Computed values

## rorisite (CaFCl) (P4/nmm), -2.4% biaxial strain in the (001) plane
HSE06 results
remark: without LO-TO splitting
highest optical phonon frequency at Γ: 359 1/cm

## Sc2TaNbO8 (Pnc2), +1.2% biaxial strain in the (001) plane
HSE06 results
calculated energy band gap: 4.43 eV

## Pb<sub>5</sub>HgSe<sub>6</sub> (C2/m), -1.5% biaxial strain in the (001) plane
GFN1-xTB (tight binding) results
atomic volume: 25.2 Å³ per atom

## FePdNi<sub>6</sub> (P-6m2)
optB88-vdW results
density of electronic states g(E) within roughly 0.2 eV on either side of the Fermi level: 1.379 states/eV per atom
spin polarization ratio near the Fermi energy: -76.43 %
maximum spin magnetic moment on a single atom: 2.816 μB